| Formula | Symmetry | Theory | Result |
|---|---|---|---|
| Ag5Ca | F-43m | r2SCAN meta-GGA | 300 K resistivity of 8-nm-wide square nanowires calculated with the r²SCAN functional 29.5 uOhm cm |
| Al5Cu3Sc2 | Cmc21 | r2SCAN meta-GGA | 300 K resistivity of 8-nm-wide square nanowires calculated with the r²SCAN functional 25.5 uOhm cm |
| AuPdLi2 | P4/mmm | r2SCAN meta-GGA | 300 K resistivity of 8-nm-wide square nanowires calculated with the r²SCAN functional 15.9 uOhm cm |
| In3GeO6 | R-3 | r2SCAN meta-GGA | 300 K resistivity of 8-nm-wide square nanowires calculated with the r²SCAN functional 59.6 uOhm cm |
| molybdenum dihydride (MoH2) | Fm-3m | r2SCAN meta-GGA | 300 K resistivity of 8-nm-wide square nanowires calculated with the r²SCAN functional 28.8 uOhm cm |
| Lu3GaSe2 | I4/mmm | r2SCAN meta-GGA | 300 K resistivity of 8-nm-wide square nanowires calculated with the r²SCAN functional 49.9 uOhm cm |
| Be2ScC2 | P-3m1 | r2SCAN meta-GGA | 300 K resistivity of 8-nm-wide square nanowires calculated with the r²SCAN functional 22.0 uOhm cm |
| Li4Si2H | C2/m | r2SCAN meta-GGA | 300 K resistivity of 8-nm-wide square nanowires calculated with the r²SCAN functional 37.5 uOhm cm; density × phonon-limited electrical resistivity at 300 K 27.6 μΩ cm g/cm³ |
| ScCuGa4 | I4/mmm | r2SCAN meta-GGA | 300 K resistivity of 8-nm-wide square nanowires calculated with the r²SCAN functional 25.4 uOhm cm |
| Be4Cu | I4/m | r2SCAN meta-GGA | 300 K resistivity of 8-nm-wide square nanowires calculated with the r²SCAN functional 14.5 uOhm cm |
| Be2NiCo | Fm-3m | r2SCAN meta-GGA | 300 K resistivity of 8-nm-wide square nanowires calculated with the r²SCAN functional 13.6 uOhm cm |
| Re2WBaN6 | Amm2 | r2SCAN meta-GGA | 300 K resistivity of 8-nm-wide square nanowires calculated with the r²SCAN functional 121.5 uOhm cm |
| TiP-type HfAs | - | r2SCAN meta-GGA | 300 K resistivity of 8-nm-wide square nanowires calculated with the r²SCAN functional 55.1 uOhm cm |
| Cu3Pd2 | I4/mmm | r2SCAN meta-GGA | 300 K resistivity of 8-nm-wide square nanowires calculated with the r²SCAN functional 14.4 uOhm cm |
| SnTi2Hf3B8 | P3m1 | r2SCAN meta-GGA | 300 K resistivity of 8-nm-wide square nanowires calculated with the r²SCAN functional 26.1 uOhm cm |
| PdAs3 | Im-3 | r2SCAN meta-GGA | 300 K resistivity of 8-nm-wide square nanowires calculated with the r²SCAN functional 86.0 uOhm cm |